Computed values

| compound | space group | case | method | remark | formation energy from the elements [eV atom⁻¹] | observed |
|---|---|---|---|---|---|---|
| Hg₄Se₃Te | #215 | - | PBEsol | - | -0.2 | - |
| CN₅Ti₆ | #12 | - | r²SCAN | - | -1.8 | - |
| Ge₂SSe₃ | #1 | - | LDA | doubtful: it includes the strain energy of another functional's geometry | -0.2 | - |
| B₂CsNa₄O₆Rb | #25 | - | MACE-MPA-0 (machine-learned potential) | - | -2.1 | - |
| GaP₆Sb | #160 | - | LDA | doubtful: it includes the strain energy of another functional's geometry | 0.0 | - |
| Mn₃Pt | #194 | - | LDA | - | -0.2 | - |
| Br₃Cl₃Cs₂Pb₂ | #69 | - | PBEsol | - | -1.5 | - |
| Al₅P₃Sb₂ | #119 | - | PBE | doubtful: it includes the strain energy of another functional's geometry | -0.4 | - |
| AlIn₃S₆ | #146 | - | revPBE | doubtful: it includes the strain energy of another functional's geometry | -0.5 | - |
| AlN₃Sc₂ | #12 | - | LDA | - | -2.2 | - |
| B1 ClK | - | - | PBEsol | - | -2.0 | formation enthalpy = -435.9 kJ/mol (sylvite, 298 K) |
| Ge₂Sb₂Te₅ | #2 | - | PBE | doubtful: it includes the strain energy of another functional's geometry | 0.0 | Ge2Sb2Te5 (layered tetradymite-like, P-3m1): formation enthalpy = -96.16 kJ/mol (298 K, silver-saturated, extrapolated from 455-505 K, EMF of galvanic cells) |
| As₄Br₃IW₄ | #6 | - | r2SCAN+D3(BJ) | - | 0.0 | - |
| Ni2AlBi | Pmn21 | - | PET-OMat-S (machine-learned potential) | - | -0.2 | - |
| Au3CuSn4 | C2/m | - | PBEsol | - | -0.2 | - |
| 1T-NbSe₂ | - | two-dimensional (2D) nanosheet, number of layers: 1 | PET-MAD-S 1.6 (machine-learned potential) | doubtful: it includes the strain energy of another functional's geometry | -0.9 | - |
| BeMg₃O₄ | #8 | - | r²SCAN | doubtful: it includes the strain energy of another functional's geometry | -2.8 | - |
| Al₂NiPt | #4 | - | r²SCAN | doubtful: it includes the strain energy of another functional's geometry | -0.9 | - |
| MoN₇W₆ | #187 | - | r²SCAN | - | -0.2 | - |
| Cl₆CrCs₂Fe | #12 | - | r²SCAN | doubtful: it includes the strain energy of another functional's geometry | -1.7 | - |
| AsGa₄In₆P₆Sb₃ | #6 | - | rSCAN | doubtful: it includes the strain energy of another functional's geometry | -0.3 | - |
| AlGaIn₂P₄ | #8 | - | r2SCAN+D4 | - | -0.5 | - |
| GeSiO4 | C2221 | - | r2SCAN+D3(BJ)-ATM | doubtful: it includes the strain energy of another functional's geometry | -2.4 | - |
| BrCuGaI₃ | #8 | - | LDA | doubtful: it includes the strain energy of another functional's geometry | -0.7 | - |
| AsGaInN | #160 | - | LDA | doubtful: it includes the strain energy of another functional's geometry | 0.1 | - |
| As₂Ga₂InP | #119 | - | PBEsol | - | -0.3 | - |
| Ba₂O₆SnTa | #225 | - | r²SCAN | - | -2.8 | - |
| AlN₂Sc | #59 | - | PET-OMat-S (machine-learned potential) | - | -1.5 | - |
| Ba₂O₆TaZr | #225 | - | PBE | doubtful: it includes the strain energy of another functional's geometry | -3.1 | - |
| CuPt-ordered AsGa₂P | #160 | - | revPBE | - | -0.4 | - |
| In3GaSe4 | P1 | - | PBE+D3(BJ) | - | -0.5 | - |
| 3R-AgO₂Rh | - | - | MACE-MPA-0 (machine-learned potential) | - | -0.7 | - |